Si0.5Ge0.5(100) with OH on the Si atom and H on the Ge atom of every dimer, alternating sides along the row, band of the bend of GeH bonded to three Si (2 modes per cell) at the reacting site after the step O-H* + SiMe3(NMe2) → O-SiMe3* + HNMe2, cell area 1.2 nm² by DFT (PBEsol) (remark: not checked against measurements; one random arrangement of the alloy; the product may have lower forms; rough, from few k-points) → in-plane IR intensity per cell (x + y) 580 km/mol
3C-SiC in F-43m, tungsten at the silicon position (W_Si), q = +1, 1 unpaired spin, defect density 1e20 cm⁻³, without phonon-carrier scattering by HSE06 (partly with r²SCAN force constants) + T-matrix and Boltzmann transport (remark: the same calculation in r2SCAN missed its lab check on dopants that give free carriers; the defect's scattering is probably a little low; leaves out scattering by the defect's spin or reorientation; from a small supercell, whose images affect the defect strongly; the force constants are rough) → average phonon-defect scattering rate at 2 THz 4.7 ns⁻¹, average phonon-defect scattering rate at 3 THz 210 ns⁻¹, average phonon-defect scattering rate at 4 THz 380 ns⁻¹, average phonon-defect scattering rate at 6 THz 160 ns⁻¹, average phonon-defect scattering rate at 8 THz 110 ns⁻¹, average phonon-defect scattering rate at 12 THz 92 ns⁻¹
gaseous CoH2Cl, name: chlorodihydridocobalt by binary-encounter-Bethe (BEB) theory on Hartree-Fock orbitals with an ωB97M-V threshold (remark: not checked against measurements; its ionization threshold is unsure; a ground state's spin is unsure; a species has a lower, rearranged form) → electron-impact TICS at 10 eV 0.0126 Å², electron-impact TICS at 12 eV 0.166 Å², electron-impact TICS at 15 eV 1.11 Å², electron-impact TICS at 20 eV 2.88 Å², electron-impact TICS at 30 eV 5.18 Å²
otherwise clean GaAs(001)-β2(2×4) surface, reaction PH3(g) + Cl* → PH2* + HCl(g) (exchange with a surface group; the molecule's H atom bonds to the surface group's Cl atom, and the rest of the molecule stays on the surface) at a surface Ga atom at the trench's edge, H bonded to a neighbouring As, A = 2.55 nm² per cell by HSE06-D3(BJ)//r²SCAN+rVV10 (remark: not checked against measurements) → E_ads before reaction (negative = bound) -1.10 eV, energy change on going from the separated reactants to the separated products 1.22 eV, reaction energy at the most stable site found, from separated reactants to separated products 0.56 eV, ΔE_rxn from the separated reactants to the adsorbed products, prior to desorption 0.60 eV, E_des of the gaseous product 0.62 eV
layer of (100)-oriented o-HfO2 with an amorphous Al2O3 underlayer, O atom (bonded to 2 Al at 1.83 to 1.98 Å and 2 Hf at 2.12 to 2.25 Å; at the interface) in a stack by HSE06 ΔSCF (remark: atoms' shifts narrowly missed their lab check; one small model of the interface) → core-level O 1s binding-energy shift (relative to the mean line inside the atom's own layer) 0.89 eV
monoclinic HfO2 in P2_1/c, magnesium–nitrogen complex (Mg_Hf–N_O), charge 0, spin 1/2, on the O site with 3 Hf at a mean 2.08 Å, about C1 symmetry, nucleus: Mg with 6 O at 2.01 to 2.29 Å and 1 N at 2.37 Å, part of the defect, 2.37 Å from the atom with the most spin by DD-PBE0 on HSE06 geometries (remark: the isotropic part lacks core polarization) → A_iso(²⁵Mg) 2.96 MHz, axial component b of the ²⁵Mg hyperfine tensor (A_∥ = A_iso + 2b) -0.31 MHz
amorphous GeSe, one He atom, at one cell's bottleneck, centred 1.94 Å from the nearest atom of the undisturbed glass, closest contact He to Ge 2.47 Å by PBE0-D3(BJ) on r²SCAN+rVV10 geometries (remark: not checked against measurements; a learned potential made the glass) → overall permeation barrier along the optimal minimum-energy path (MEP) through the glass, referenced to the isolated gas species 0.74 eV, migration energy E_m (deepest site to the peak of the lowest-barrier path across the glass) 0.58 eV
aqueous-phase ligand exchange equilibrium [Cr(C3H4N2)(H2O)5]³⁺ + C3H4N2 ⇄ [Cr(C3H4N2)2(H2O)4]³⁺ + H2O, ligand, in any protonation state: pyrazole by ωB97M-V/SMD//B3LYP-D4 with no outer waters (remark: this method missed its lab check; the method's mean absolute error on like measurements is 9.3 log units) → log10 of the stability constant at 25 °C 3.7, ΔG° of reaction at 25 °C -20.9 kJ/mol
AsH3 adsorbed on fluorinated rutile TiO2(110), with 5.2 terminal F and 5.2 bridging F per nm², coverage 0.87 per nm², intact by ωB97M-V//r²SCAN+rVV10 (remark: not checked against measurements; depends on the slab's thickness; the surface is metastable, as it has a lower form) → binding energy to the surface (negative if bound) -0.21 eV
the aqueous cleavage of the Si-O bond of Si(OH)2F-OSi(OH)3 (a cluster model of SiO2) by HF2⁻, 4 further explicit waters, etchant at 1 mol/L, associative path by LC-ωPBE-D3(BJ)/SMD//B3LYP-D4 (remark: this method missed its lab check; the vibrations don't confirm a saddle) → free energy of the second transition state (Si–O bond breaking and hydrogen transfer) with respect to the isolated reactants at 25 °C 38.4 kJ/mol
interstitial hydrogen in amorphous indium gallium zinc oxide (In:Ga:Zn = 2:3:1), independent structural model 1 with 174 atoms by HSE06 + transition-state theory with r²SCAN prefactors (remark: a learned potential made the glass; the activation energy is too high, to judge by measurements) → base-10 logarithm of the diffusivity prefactor D_0 in cm²/s in the +1 charge state, 100–400 °C -0.8
a-InGaZnO (In:Ga:Zn = 2:1:3), O atom (neighbours Ga at 1.86 Å (which has 4 O), Zn at 1.98 Å (4 O), Zn at 2.06 Å (4 O), In at 2.25 Å (6 O)), melt-quench model no. 6, without defects, 1 eV smearing, energy calibration from the experimental ZnO peak position by r²SCAN with a full core hole (remark: not checked against measurements; a learned potential made the glass) → O K-edge XAS peak cross-section (1st of 3 peaks) 1.14 Mb, O K-edge XAS intensity at the top of peak 2 of 3 (as a cross section) 0.93 Mb, maximum cross-section of the 3rd of 3 peaks in the O K-edge absorption spectrum 0.35 Mb
CH3I* on tetragonal MoSi2(110) (Mo/Si termination) by RPBE//rev-vdW-DF2 (remark: the same calculation in rev-vdW-DF2 missed its lab check) → ΔE_ads (negative for stable adsorption) -0.36 eV, formation energy (gas-phase references: CH4, HI, H2) 0.38 eV
Ar diffusion along the coincidence interface of Rh(111) with Al-terminated α-Al2O3(0001), matched at 3:1 surface cells, rotated by 30°, Al2O3 strained by -2.2% and -2.2% by DFT (PBEsol) (remark: the same calculation in r2SCAN missed its lab check; an idealized interface; the cell's two interfaces act on each other across the thin layer) → segregation energy, E_seg, with respect to the most stable bulk site in Rh (negative for attraction) -2.70 eV
heavily doped ZnTe (F-43m) with 1.56% substitution of Zn by Ga ([Ga] = 2.8×10²⁰ cm⁻³), neutral dopant repeated periodically, cell clamped at the dopant-free r2SCAN+rVV10 lattice, SO coupling ignored by TASK on r²SCAN geometries (remark: not checked against measurements; other states lie between the host-like edges) → computed doping-induced band gap change between the host-like band edges 0.037 eV
ZrSi2 in Cmcm, sodium interstitial (Na_i) by PBEsol on r²SCAN geometries (remark: not checked against measurements; it pushes an atom of Si off its site) → E_sol(Na) vs. bulk Na 4.49 eV